Simulation summary

CsTmO<sub>2</sub> [No. 166] | r2SCAN meta-GGA (remark: 4f moments left out) | total magnetic moment per atom: 0.00 μB per atom
Ag<sub>2</sub>BaGeS<sub>4</sub> [No. 121] | DFT (PBE) | total magnetic moment per atom: 0.00 μB per atom
Sr2CaSnS4 [Pmn21] | r2SCAN meta-GGA | total magnetic moment per atom: 0.00 μB per atom
SrCa2Ag2 [Cmmm] | r2SCAN meta-GGA | total magnetic moment per atom: 0.00 μB per atom
Mn<sub>3</sub>Ga<sub>4</sub>Si<sub>3</sub>N<sub>10</sub> [No. 1] | r2SCAN meta-GGA | total magnetic moment per atom: 0.00 μB per atom
Li<sub>2</sub>Ni<sub>3</sub>O<sub>5</sub> [No. 12] | r²SCAN+U | total magnetic moment per atom: 0.20 μB per atom
half-Heusler GdPdBi | r²SCAN+rVV10 | total magnetic moment per atom: 0.00 μB per atom
CoZrCl<sub>5</sub>F [No. 1] | r²SCAN+U (remark: the magnetic order is undecided) | total magnetic moment per atom: 0.38 μB per atom
Gd<sub>3</sub>CrO<sub>5</sub>Te [No. 99] | r²SCAN+U | total magnetic moment per atom: 0.00 μB per atom
CaRu<sub>2</sub>Ga<sub>2</sub> [No. 139] | r2SCAN meta-GGA | total magnetic moment per atom: 0.00 μB per atom
CaSO<sub>4</sub> [No. 125] | DFT (PBE) | total magnetic moment per atom: 0.00 μB per atom
Zn<sub>2</sub>HfS<sub>4</sub> [No. 164] | r²SCAN+rVV10 | total magnetic moment per atom: 0.00 μB per atom